KLi2P (space group Fm-3m) by HSE06 (remark: doubtful) => mean electron mass 0.53 m_e
NaLiIn2Te4 (space group I-4, #82), +3% shear, axes [001] and [100] by r2SCAN => static permittivity 8.8
TaAgAl2 (space group P4/mmm, #123) by rSCAN => density of states within about 0.2 eV of the Fermi level 0.243 states/eV per atom, mean Fermi velocity 6.391 10⁵ m/s
AlSc2Ga2N5 (space group R-3m) by PBEsol (remark: without LO-TO splitting) => top optical phonon 699 cm-1
CdSnGeZnO4 (space group Pm, #6) by HSE06 => calculated smallest direct gap 1.931 eV
NbOsSb (space group F-43m, #216) by HSE12 => bulk modulus 215 GPa
Mg2SSe (space group I-42d, #122), (001) in-plane biaxial strain of -3%, no out-of-plane cell relaxation by PBE0 => calculated band gap 4.99 eV
CsLiCdS2 (space group P3m1, #156) by r2SCAN => lattice constant a 4.250 Å, lattice constant c 8.403 Å, density 3.998 g/cm³, mean distance to the nearest neighbour 2.715 Å